DFT results

We ran PET-OMAD-S (machine-learned potential) on AlRu4Ge3 in Im-3m and found that its aggregate shear-wave velocity VS is 3.011 km/s and its θD from elastic constants is 423.4 K.
When PdNi5Mg3Sb3 in Imm2 is calculated with MACE-MPA-0 (machine-learned potential), the aggregate shear-wave velocity VS is 2.031 km/s and the θD from elastic constants is 274.5 K.